- bare (111)-oriented rhodium surface, surface Rh atom (bonded to 9 Rh, and to O of the adsorbate; 0.1 Å above the adsorbate-free surface's top heavy atom) beside the adsorbed product of the step W(CO)5* → W(CO)4* + CO* (earlier: W(CO)6 dissociates at its bond to CO), coverage 1.01 per nm²: r²SCAN ΔSCF on r²SCAN+rVV10 geometries (remark: its lab check passed, but had no case like this; the product may have lower forms) Rh 3d5/2 core-level binding energy (CLBE, Fermi-level reference, aligned to one measured peak) 306.82 eV, XPS chemical shift of Rh 3d5/2 from the substrate component -0.40 eV, initial-state contribution to the Rh 3d5/2 core-level shift relative to the substrate peak -0.45 eV, final-state (screening) contribution to the Rh 3d5/2 binding energy shift from the substrate line 0.05 eV